First-principles data

Fe0.75Co0.25Si (P213), random alloy by r2SCAN → formation energy -0.33 eV/atom
Cd2GeSiP4 (I-4), Ge vacancy by r2SCAN with HSE06 band edges → unpaired electrons (charge +2) 0.00, unpaired electrons (charge +1) 1, unpaired electrons (charge 0) 0.00, unpaired electrons (charge -1) 1, unpaired electrons (charge -2) 0.00, unpaired electrons (charge -3) 1
(111)-oriented Ag2HgSiO4 surface (Fmm2), outermost layer half a layer of Hg, subsurface O by r2SCAN → mean surface energy 0.58 J/m², mean tensile surface stress averaged over directions -1.7 N/m
zincospiroffite (Zn2Te3O8), Te(i) center, under the most favorable growth conditions for the defect by r2SCAN with HSE06 band edges (remark: further charges may be stable) → formation energy with Fermi level at valence band top (charge -2) 9.68 eV
(110)-oriented Mg3HgS4 surface (P-43m), outermost layer Mg2S2, subsurface MgHgS2, from the bulk band edges by HSE06 → ionization potential 6.82 eV
(101)-oriented tetragonal spinel ZnMn2O4 surface, outermost layer half a layer of Mn, subsurface Zn by r2SCAN+U → moment within spheres of topmost atoms (Mn) 3.88 μB
(100)-oriented Ge3O4 surface (P42/mbc), outermost layer Ge (out of GeO2), subsurface 2 O (out of GeO2) and Ge, from the bulk band edges by HSE06 → ionization potential 5.24 eV
KSb (P21/c), Ge(Sb) center, 4e (0.32, 0.6, 0.29) by r2SCAN+rVV10 with HSE06 band edges → emission width at 300 K (hole capture at charge -1) 0.21 eV
Zn4P6ON12 (I-43m), Li(Zn) center by DD-RSH-CAM → transition level above valence band (0/-1) 1.21 eV, transition level below conduction band (0/-1) 4.48 eV
LaAsO4 (I41/a), neutral O vacancy, O-rich by r2SCAN → unrelaxed formation energy 3.80 eV, change of net moment 0.0 μB
SrSnO3 (Imma), interstitial H, in the growth that favours it most by r2SCAN with HSE06 band edges (remark: The perfect crystal gains by a distortion that a defect or a carrier set off in another calculation, so it is probably unstable at 0 K, and these numbers are for the undistorted form) → formation energy with Fermi level in mid gap 0.11 eV
rhombohedral YOF, Fe(i) migration, q=+1, unpaired electrons: 3 by RPA+ on HSE06's orbitals (remark: this method missed its lab check) → migration barrier (within the (0 0 1) plane) 2.61 eV
MgPd2PtO6 (Cmmm), V(Mg) center by HSE06 → transition level above valence band (0/-1) 0.01 eV, transition level below conduction band (0/-1) 0.48 eV, transition level above valence band (-1/-2) 0.04 eV, transition level below conduction band (-1/-2) 0.44 eV
(10-11)-oriented VFe4AlSi2 surface (R-3m), outermost layer Fe, subsurface Si, Fe and V by r2SCAN → work function 4.29 eV
InAsS4 (I-4), interstitial As, in the growth that favours it most by r2SCAN+rVV10 with HSE06 band edges (remark: further charges may be stable) → formation energy with Fermi level in mid gap 1.85 eV
Na3SbO4 (P2/c), (10-1) surface, ending in O over O and Na3Sb, from the bulk band edges by HSE06 → ionization potential 6.29 eV